{"formula": "gaseous TeBr2", "case": "name: tellurium dibromide", "xc": "PBE0-D3(BJ)//ωB97X-D3(BJ)", "remark": "not checked against measurements", "vertical ionization potential [eV]": 8.48, "IP_ad [eV]": 8.45, "vertical electron affinity (VEA) [eV]": 1.19, "adiabatic electron affinity [eV]": 2.75, "vertical detachment energy (VDE) of the anion [eV]": 3.54}
{"formula": "gaseous AlMe2(OCH2CF3)", "case": "name: dimethyl(2,2,2-trifluoroethoxo)aluminium", "xc": "ωB97M-V//ωB97X-D3(BJ)", "remark": "not checked against measurements", "vertical ionization potential [eV]": 10.06, "adiabatic ionization energy (rearranged cation) [eV]": 8.87, "adiabatic electron affinity [eV]": 0.09, "vertical detachment energy (VDE) of the anion [eV]": 1.02}
{"formula": "gaseous GaH2(NiPr2)", "case": "name: (diisopropylamido)dihydridogallium", "xc": "B2GP-PLYP-D3(BJ)//ωB97X-D3(BJ)", "vertical ionization potential [eV]": 7.95}
{"formula": "gaseous NbH", "case": "name: niobium monohydride", "xc": "r2SCAN-D4//ωB97X-D3(BJ)", "remark": "not checked against measurements", "vertical ionization potential [eV]": 7.27, "IP_ad [eV]": 7.26, "vertical electron affinity (VEA) [eV]": 0.52}